DFT results

Crystal; Symmetry; Case; Method; Remark; Result
NO(ads) on Cu(111); -; slab cell with a surface area of 0.9 nm²; rev-vdW-DF2; -; "work function at an adsorbate density of 8.9 nm⁻² 6.07 eV; Bader net charge per adsorbed species (mean) at 8.9/nm² -0.46 e; work function at an adsorbate density of 11.1 nm⁻² 6.17 eV; Bader net charge per adsorbed species (mean) at 11.1/nm² -0.43 e; work function at an adsorbate density of 13.3 nm⁻² 5.79 eV; Bader net charge per adsorbed species (mean) at 13.3/nm² -0.37 e"
adlayer of atomic Ni on Ni-terminated δ-Ni2Si(100) (axes b < a < c); -; slab cell with a surface area of 1.05 nm²; rev-vdW-DF2; -; "work function at an adsorbate density of 1.0 nm⁻² 4.91 eV; Bader net charge per adsorbed species (mean) at 1.0/nm² -0.10 e; work function at an adsorbate density of 22.9 nm⁻² 4.95 eV; Bader net charge per adsorbed species (mean) at 22.9/nm² -0.07 e"
TiN(111), with a full layer of O in the places of the next N, after adsorbing 9.7 Cl per nm²; -; 0.93 nm² slab cell; r2SCAN+rVV10; a rebuilt layer, which a real surface needn't reach; "φ 5.89 eV; shift in work function (ΔΦ) caused by the surface modification 0.26 eV"
CH2CHCH2 adlayer on the Si-terminated NiSi2(111) surface; -; slab cell with a surface area of 1.15 nm²; rev-vdW-DF2; the surface itself rearranges; "work function at an adsorbate density of 5.2 nm⁻² 3.99 eV; Bader net charge per adsorbed species (mean) at 5.2/nm² -0.98 e"
pristine W(110); -; full inhibitor layer of 1,2,4-triazole (bound by triazole → C2H3N3*), 2.7 molecules per nm² in a 1.48 nm² surface cell; r2SCAN+rVV10; sensitive to the site; E_vac − EF 3.46 eV
hexagonal tungsten carbide (WC); #187; unsupported (0001) film with a thickness of 0.43 nm, made, atomic layers: 3, termination: W on both faces; DFT (r2SCAN); this method missed its lab check on elements' work functions; WF 4.99 eV
atomic Co on the Co/Si-terminated CoSi2(110) surface; -; slab cell with a surface area of 1.21 nm²; rev-vdW-DF2; "the surface itself rearranges; lies above a mixture of thinner and denser layers in rev-vdW-DF2; may be far too high, as forms that rebuild the surface were set aside"; "work function at an adsorbate density of 19.8 nm⁻² 5.16 eV; Bader net charge per adsorbed species (mean) at 19.8/nm² -0.14 e"
coherently strained Ru on Ag(100); -; 3 atomic layers thick; r2SCAN+rVV10; -; "work function (WF) 4.62 eV; nearest-neighbour distance between first-layer atoms and substrate Ag atoms 2.86 Å; net Bader charge per atom of the first layer 0.01 e; size of the outermost atomic layer's Hirshfeld spin moment, per atom 1.55 μ_B; top-layer εd relative to EF -1.25 eV"